DFT results

With ωB97M-V//ωB97X-D3(BJ), we obtain for the gas-phase ion-pair formation e⁻ + BCl(OiPr) → B(OiPr)⁺ + Cl⁻ + e⁻ (remark: not checked against measurements) a thermochemical threshold energy at 0 K of 8.09 eV.